gas-phase reaction ZnCl(OtBu) → Zn(OtBu) + Cl
functional: a collision-limit estimate on CCSD(T)//PBE0-D3(BJ)
remark: not checked against measurements
log10 of an upper bound on the high-pressure rate constant in s⁻¹ (200 °C): -31.7
log10 of an upper bound on the high-pressure rate constant in s⁻¹ (300 °C): -23.2
log10 of an upper bound on the high-pressure rate constant in s⁻¹ (400 °C): -17.3

splitting of chemisorbed SiHCH3 into adsorbed SiCH3 and a hydrogen adatom on Si-terminated C54-type TiSi2(111)
functional: rev-vdW-DF2
remark: this method missed its lab check
activation barrier from the adsorbed reactant: 0.36 eV

hydroxylated ZrO2(-111) in the monoclinic phase, with 4.5 bridging OH/nm², reaction O-H* + MoO2Cl2 → O-MoO2Cl* + HCl at a full inhibitor layer of butanal (bound by butanal + H* → C4H9O*; 3.0 per nm²), 1.33 nm² cell
functional: ωB97M-V//r2SCAN+rVV10
remark: not checked against measurements; other bonds change too
reaction energy (from the separated reactants to the separated products): -0.98 eV

m-phase ZrO2 (P21/c) containing scandium at 6.25% and vanadium at 6.25% of all cations, stress-free, one quasi-random Zr28Sc2V2O64 cell
functional: r2SCAN+rVV10
mean Born effective charge of Sc: 4.03 e
mean Born effective charge of Zr: 5.34 e
mean Born effective charge of V: 5.60 e
mean Born effective charge of O: -2.64 e